Simulation summary

According to r²SCAN+D3(BJ), beta-indium(III) iodide (+1.5% equibiaxial strain in (001)) has an E(ε) − E(0) of 0.603 meV per atom and an average of the two in-plane principal stresses (tension taken as positive) of 0.154 GPa.
At the WC level, GaAl2PAs2 (P3m1) (+1% biaxial strain in the (0001) plane) shows an E(ε) − E(0) of 2.234 meV per atom and an average of the two in-plane principal stresses (tension taken as positive) of 1.634 GPa.
According to PET-OMat-S (machine-learned potential), rubidium chloride (RbCl) (Pm-3m, cubic) (-0.5% equibiaxial strain in (110)) has an E(ε) − E(0) of 0.146 meV per atom and an average of the two in-plane principal stresses (tension taken as positive) of -0.148 GPa.
At the DFT-PBEsol level, ordered HgSe0.4Te0.6 (R3m, rhombohedral) (+2% equibiaxial strain in (001)) shows an E(ε) − E(0) of 5.979 meV per atom and an average of the two in-plane principal stresses (tension taken as positive) of 1.424 GPa.
At the rigid-ion Morse (force field) level, MgZn2O3 (magnesium zinc oxide) (I-4m2, tetragonal) ((001)-plane biaxial strain: +2.4%, cell clamped out of plane) shows an E(ε) − E(0) of 11.53 meV per atom and an average of the two in-plane principal stresses (tension taken as positive) of 6.155 GPa.
At the optB88-vdW level, ordered Si0.5Sn0.5 (P6_3mc, hexagonal) (+0.5% equibiaxial strain in (0001)) shows an E(ε) − E(0) of 0.633 meV per atom and an average of the two in-plane principal stresses (tension taken as positive) of 0.664 GPa.
At the DFT-PBEsol level, ordered PbGe0.5Si0.5O4 (Cmm2, orthorhombic) (+1.5% equibiaxial strain in (010)) shows an E(ε) − E(0) of 7.312 meV per atom and an average of the two in-plane principal stresses (tension taken as positive) of 6.756 GPa.
According to PET-MAD-S 1.6 (machine-learned potential), strontium titanate (SrTiO3) (Amm2, orthorhombic) (uniaxial strain ε = +1.6% along [100]) has an E(ε) − E(0) of 2.451 meV per atom and a tension-positive uniaxial stress of 4.079 GPa.
According to PET-OMat-S+D3(BJ) (machine-learned potential), Na2ZnSi2O6 (Fdd2, orthorhombic) (uniaxial strain ε = +0.75% along [010]) has an E(ε) − E(0) of 0.168 meV per atom and a tension-positive uniaxial stress of 0.525 GPa.
At the EAM (force field) level, AgCu2Al (Imm2) (-2.4% uniaxial strain along [001]) shows an E(ε) − E(0) of 1.023 meV per atom and a tension-positive uniaxial stress of -0.876 GPa.
According to SevenNet-0 (machine-learned potential), CdMgGa4O8 (F-43m) (-1% biaxial strain in the (001) plane) has an E(ε) − E(0) of 1.046 meV per atom and an average of the two in-plane principal stresses (tension taken as positive) of -1.488 GPa.
According to PET-OMAD-S (machine-learned potential), CaYAl8 intermetallic (Cmmm, orthorhombic) (uniaxially strained by +2.4% along [010], zero transverse strain) has an E(ε) − E(0) of 3.818 meV per atom and a tension-positive uniaxial stress of 2.460 GPa.
According to PET-OMat-S (machine-learned potential), Hf4N3 (hafnium nitride) (I4/mmm, tetragonal) (uniaxial strain ε = -1.5% along [001]) has an E(ε) − E(0) of 3.425 meV per atom and a tension-positive uniaxial stress of -5.539 GPa.
At the PET-MAD-S 1.6 (machine-learned potential) level, Al6As5Sb (P3m1) (-0.5% biaxial strain in the (0001) plane) shows an E(ε) − E(0) of 0.585 meV per atom and an average of the two in-plane principal stresses (tension taken as positive) of -0.756 GPa.
According to PET-MAD-S 1.6+D3(BJ) (machine-learned potential), ordered Ga0.75Al0.25Sb (Pmm2, orthorhombic) (uniaxial strain ε = +0.75% along [010]) has an E(ε) − E(0) of 0.364 meV per atom and a tension-positive uniaxial stress of 0.546 GPa.
According to CHGNet 0.3.0 (machine-learned potential), Ru7Rh intermetallic (Amm2, orthorhombic) (+3.6% shear deformation between [001] and [100]) has an E(ε) − E(0) of 3.087 meV per atom and a stress in shear of 1.927 GPa.
According to CHGNet 0.3.0 (machine-learned potential), wurtzite CdS (P63mc) (+2.25% shear strain between [0001] and [1-100]) has an E(ε) − E(0) of 0.216 meV per atom and a stress in shear of 0.137 GPa.
According to PET-OMat-S (machine-learned potential), GeSi2O6 (C2, monoclinic) (uniaxially strained by +3% along [100], zero transverse strain) has an E(ε) − E(0) of 2.933 meV per atom and a tension-positive uniaxial stress of 2.318 GPa.
At the PET-OMAD-S (machine-learned potential) level, NbCoPb intermetallic (F-43m, cubic) (+4.5% equibiaxial strain in (110)) shows an E(ε) − E(0) of 44.24 meV per atom and an average of the two in-plane principal stresses (tension taken as positive) of 8.534 GPa.
At the DFT-PBE level, alpha-aluminum phosphate (+3.6% shear deformation between [1-100] and [11-20]) shows an E(ε) − E(0) of 1.786 meV per atom and a stress in shear of 1.134 GPa.
At the PET-MAD-S 1.6 (machine-learned potential) level, ordered Hf0.5Zr0.5GeO4 (I-4, tetragonal) (uniaxial strain ε = -0.5% along [110]) shows an E(ε) − E(0) of 0.218 meV per atom and a tension-positive uniaxial stress of -1.416 GPa.
According to PET-MAD-S 1.6 (machine-learned potential), a sheet of WMo3O12 (-1% biaxial strain in its plane) has an E(ε) − E(0) of 2.327 meV per atom and an average in-plane stress (tensile positive) of -1.968 N/m.
According to DFT-PBEsol, LaAgPb5 (P4/mmm) (+1.5% biaxial strain in the (001) plane) (remark: doubtful) has an E(ε) − E(0) of 1.442 meV per atom.
At the PET-OMAD-S (machine-learned potential) level, ordered Si0.5Ge0.25Sn0.25 (P-4m2, tetragonal) (uniaxial strain ε = +1.6% along [110]) shows an E(ε) − E(0) of 1.351 meV per atom and a tension-positive uniaxial stress of 1.148 GPa.
According to GFN1-xTB (tight binding), MgAg6Cl8 (Fm-3m) (+1.6% biaxial strain in the (110) plane, other dimensions held) has an E(ε) − E(0) of 4.079 meV per atom and an average of the two in-plane principal stresses (tension taken as positive) of 1.769 GPa.
According to MEAM (force field), Co5Cu3 intermetallic (Fmm2, orthorhombic) ((010)-plane biaxial strain: -1.5%, cell clamped out of plane) has an E(ε) − E(0) of 7.741 meV per atom and an average of the two in-plane principal stresses (tension taken as positive) of -7.489 GPa.
According to EAM (force field), Co6PtNi (P-6m2) (+2% uniaxial strain along [11-20], other dimensions held) has an E(ε) − E(0) of 3.548 meV per atom and a tension-positive uniaxial stress of 4.880 GPa.
According to PET-MAD-S 1.6+D3(BJ) (machine-learned potential), WMo3S4Se4 (P3m1) (-3% uniaxial strain along [11-20]) has an E(ε) − E(0) of 11.09 meV per atom and a tension-positive uniaxial stress of -6.276 GPa.
According to PET-OMat-S+D3(BJ) (machine-learned potential), CdI2-type hafnium disulfide (+0.8% equibiaxial strain in (0001)) has an E(ε) − E(0) of 1.394 meV per atom and an average of the two in-plane principal stresses (tension taken as positive) of 1.299 GPa.
According to DFT-PBE, K8LiAlP4 (potassium lithium aluminum phosphide) (C2/m, monoclinic) (+1.5% equibiaxial strain in (010)) has an E(ε) − E(0) of 1.314 meV per atom and an average of the two in-plane principal stresses (tension taken as positive) of 0.408 GPa.
At the MACE-MPA-0 (machine-learned potential) level, Al3NPAs (P3m1, trigonal) (+1% equibiaxial strain in (0001)) shows an E(ε) − E(0) of 1.679 meV per atom and an average of the two in-plane principal stresses (tension taken as positive) of 1.508 GPa.
According to MACE-MPA-0 (machine-learned potential), BaSi6N8 (Imm2) (+3.6% shear strain between [001] and [010]) has an E(ε) − E(0) of 3.672 meV per atom and a stress in shear of 2.659 GPa.